Relaxed structures from a DFT study of the reaction O-H* + MgCp2 → O-Mg(C5H5)* + CpH (first ligand exchange) on hydroxylated monoclinic HfO2(-111), with 2.3 terminal OH and 2.3 bridging OH per nm²

They can include metastable forms, forms that only their symmetry keeps from distorting, and reference structures, such as a clean host or a free molecule. Many lattices were held, and may come from another functional. Learned potentials proposed many of the starting structures, and made any amorphous part.

A slab (5 C, 16 H, 36 Hf, 1 Mg and 78 O atoms), relaxed in r2SCAN+rVV10 with the first 45 atoms held:
136
Lattice="11.8704 0 0 -4.9449 11.0328 0 0 0 27.5" pbc="T T F"
H 5.751 0.775 6.004
H 0.148 4.439 6
H 6.411 8.122 6.001
O 6.536 0.742 6.556
O 0.933 4.409 6.553
O 7.196 8.091 6.554
H 7.313 2.317 6.789
H 1.708 5.995 6.787
H -3.897 9.674 6.787
O 7.827 3.063 7.194
O 2.221 6.74 7.193
O -3.384 10.418 7.194
O 10.59 0.437 7.717
O 4.985 4.115 7.717
O -0.62 7.793 7.717
O 4.18 0.523 7.891
O -1.425 4.201 7.891
O 4.84 7.878 7.891
O 1.743 1.992 8.309
Hf 9.5 2.307 8.263
O 8.008 5.67 8.308
Hf 3.895 5.984 8.263
O 2.403 9.348 8.307
Hf -1.71 9.662 8.263
Hf 6.26 0.164 8.485
O 8.253 0.694 8.528
Hf 3.756 2.563 8.468
Hf 0.655 3.841 8.484
O 2.648 4.372 8.528
Hf -1.849 6.241 8.467
Hf 6.92 7.519 8.484
O -2.957 8.05 8.527
Hf 4.416 9.918 8.467
Hf 0.508 0.409 8.787
Hf 6.774 4.087 8.787
Hf 1.168 7.764 8.787
O 5.817 2.116 9.188
O 0.213 5.793 9.187
O 6.478 9.47 9.187
O -0.556 2.245 9.378
O 5.71 5.923 9.378
O 0.104 9.6 9.378
O 8.502 3.201 9.728
O 2.897 6.879 9.728
O -2.708 10.556 9.728
O 3.702 2.774 10.431
O -1.908 6.449 10.435
O 4.373 10.139 10.439
O 6.616 0.149 10.788
O 1.005 3.827 10.776
O 7.279 7.521 10.785
O 0.206 0.291 10.945
O 6.472 3.983 10.94
O 0.862 7.654 10.937
Hf 5.495 1.981 11.289
Hf -0.115 5.655 11.287
Hf 6.152 9.332 11.291
Hf -0.27 2.28 11.542
Hf 0.386 9.634 11.533
O 4.218 0.414 11.59
O -1.383 4.09 11.606
Hf 6 5.967 11.551
O 4.877 7.769 11.566
O 9.632 1.676 11.703
O 4.028 5.361 11.697
O -1.6 9.04 11.685
Hf -2.701 10.852 11.75
Hf 8.507 3.511 11.766
Hf 2.91 7.171 11.753
Hf 8.363 0.116 11.989
Hf 2.754 3.797 11.974
Hf -2.858 7.464 11.995
O 1.769 1.8 12.341
O 2.431 9.15 12.341
O 8.022 5.49 12.36
O 7.238 1.958 12.492
O 1.627 5.622 12.492
O -3.994 9.302 12.555
O 4.539 2.996 12.831
O -1.063 6.68 12.836
O 5.214 10.286 12.887
O -0.271 2.555 13.568
O 5.999 6.345 13.569
O 0.387 9.913 13.554
O 8.813 3.522 13.923
O 3.188 7.186 13.916
O -2.384 10.9 13.908
O 8.03 0.007 14.068
O 2.426 3.659 14.07
O -3.165 7.372 14.107
Hf 1.476 1.708 14.495
Hf 2.124 9.039 14.476
Hf 7.693 5.419 14.572
O 5.604 1.401 14.722
O -0.008 5.072 14.717
Hf 7.599 1.943 14.779
Hf 4.495 3.21 14.793
Hf 1.981 5.607 14.779
Hf -1.103 6.882 14.797
Hf -3.561 9.324 14.783
Hf 5.158 10.593 14.838
O 0.257 0.116 14.921
O 6.495 3.77 14.949
Hf -1.264 3.481 15.027
O 0.901 7.452 14.996
Hf -0.575 10.85 15.024
Hf 4.985 7.106 15.116
O 6.323 8.802 15.221
O 9.672 1.567 15.417
O 4.05 5.227 15.383
O -1.514 8.939 15.371
O 3.903 9.042 15.467
O 3.272 1.666 15.569
O -2.326 5.347 15.574
O 6.709 6.356 16.04
O 0.424 2.723 16.086
O 1.089 10.08 16.082
H 0.937 3.477 16.487
H 1.61 10.832 16.477
O 7.302 1.365 16.716
O 1.698 5.035 16.716
O -3.573 9.044 16.886
H -2.668 8.972 17.201
H 8.093 1.342 17.263
H 2.481 4.987 17.274
Mg 6.812 7.879 17.26
H 3.553 7.228 17.382
C 4.476 7.451 17.913
H 4.403 9.684 18.02
C 4.866 8.76 18.34
H 5.23 5.438 18.515
C 5.26 6.513 18.634
C 5.904 8.622 19.273
C 6.163 7.225 19.441
H 6.422 9.43 19.775
H 6.904 6.792 20.1
